Simulation summary

With a collision-limit estimate on ωB97M(2)//PBE0-D3(BJ), we obtain for the gas-phase reaction Se(NMe2) → Se + NMe2 (remark: not checked against measurements) a common logarithm of an upper bound on the high-pressure-limit rate constant in s⁻¹ at 200 °C of -11.0, a common logarithm of an upper bound on the high-pressure-limit rate constant in s⁻¹ at 300 °C of -6.2 and a common logarithm of an upper bound on the high-pressure-limit rate constant in s⁻¹ at 400 °C of -2.8.
With HSE06 on r2SCAN geometries, we obtain for the intrinsic stacking fault on (111) in GaP (space group F-43m) (with 2×10²⁰ free electrons per cm³) (remark: not checked against measurements) a fault energy per unit area of 38.5 mJ/m².
Calculations on GaN:B (4.17 cat%), layered hexagonal structure with the layers fixed flat (in-plane lattice fixed to that of wurtzite (0001) at -2% biaxial strain, one Ga46B2N48 special quasirandom structure) with r2SCAN+rVV10 yield a mean qB(Ga) of 1.67 e, a mean qB(B) of 2.29 e and a mean qB(N) of -1.70 e.
Calculations on the reaction AlBr2* + F* + HBr(g) → AlBr3* + HF(g) at a top Al atom (originally bonded to 3 O and 3 F) on fluorinated α-Al2O3(0001) with 15.3×10¹⁴ F/cm² (1.37 nm^2 surface supercell) with r2SCAN+rVV10 (remark: not checked against measurements; a state may be metastable) yield a ΔE of ligand uptake of 1.27 eV.
With RPBE//rev-vdW-DF2, we obtain for SiF3CH3* → CH3* + SiF3* on Ir(111) (remark: a much lower path may exist; DFT didn't follow the whole path; the reactant is unbound in this method, so this means little) a reaction barrier measured from the adsorbed reactant of 1.71 eV.
With PBEsol, we obtain for orthorhombic PtSi (remark: not checked against measurements; the phonons aren't converged; the lattice has imaginary phonons at 295 K in one or more functionals) a ρ₀λ product along a (constant mean free path approximation) of 16.0 ×10⁻¹⁶ Ω m², a b-axis ρ₀λ figure of merit in the constant-mean-free-path approximation of 16.8 ×10⁻¹⁶ Ω m², a c-axis ρ₀λ figure of merit in the constant-mean-free-path approximation of 18.9 ×10⁻¹⁶ Ω m² and a direction-averaged ρ₀λ product (constant mean free path approximation) of 17.2 ×10⁻¹⁶ Ω m².
With ωB97M-V//r2SCAN+rVV10, we obtain for the reaction O-[C6H15Si]* + HfCl4 → O-HfCl3* + [C6H15Si]Cl at a full inhibitor layer of butyl(dimethylamino)dimethylsilane (bound by SiMe2(nBu)(NMe2) + H* → SiC6H15* + C2H7N; 2.1 per nm²), less one molecule per cell, on a-SiO2 (4.1 OH/nm²) (simulation cell cross-section 1.45 nm²) (remark: not checked against measurements; one patch of a glass that a learned potential made; the slab has a lower form) a TS energy relative to separated reactants of 0.43 eV, an energy barrier with respect to the adsorbed state of 1.45 eV, an E(adsorbed products) − E(separated reactants) of -0.68 eV and an overall reaction energy, separated reactants to separated products of -0.07 eV.
With HSE06+rVV10 on r2SCAN+rVV10 geometries, we obtain for an isolated Hf atom on suspended single-layer h-BN containing a hexavacancy whose 6 edge atoms are each passivated by one H (remark: not checked against measurements; a trap on the path costs more to leave; assumes that the spin changes freely) a permeation barrier across the sheet, referenced to the landing site of 0.44 eV.